Calculated properties

We ran r2SCAN on the Zr-Pt-Zn compound Zr₂PtZn₁₆ in No. 160 and found that its DOS at the Fermi level (SOC included) is 0.28 per eV per atom and its cohesive energy E_c including the spin-orbit interaction is 2.36 eV atom⁻¹. We ran r2SCAN+rVV10 on K₂Np₂VS₆ (potassium neptunium vanadium sulfide) in No. 12 and found that its formation enthalpy is -1.70 eV atom⁻¹.